DFT results

Pt5CdAs in P4/mmm, No. 123; MACE-MPA-0 (machine-learned potential); volume per atom 16.7 Å³/atom
Ga2Al4PAs5 in P3m1; GFN1-xTB (tight binding); bulk elastic modulus 64 GPa
LaBiAl2O6 in I-42m, No. 121; GGA-PBE (remark: doubtful: it includes the strain energy of another functional's geometry); formation enthalpy -2.57 eV/atom
ordered PdGa0.5Al1.5 in Fmm2, No. 42; GGA-PBEsol; density of states N(E) averaged over approximately E_F ± 0.2 eV 0.397 states/eV per atom